Simulation summary

We ran r²SCAN on interstitial Sc in W5N6 in P63/mcm and found that its Sc binding energy (one added atom) is 1.32 eV, its volume change on inserting one Sc atom is 7.3 Å3 and its change in total magnetic moment of the cell on adding one Sc atom is 0.00 μB.